We ran r²SCAN on HoIr (Pm-3m) and found that its magnitude of the Ir spin magnetic moment with spin-orbit coupling, excluding 4f moments is 0.23 μB. We ran r²SCAN on orthorhombic OsNdO₄ (Pna2₁) and found that its magnitude of the Os spin magnetic moment with spin-orbit coupling, excluding 4f moments is 1.09 μB.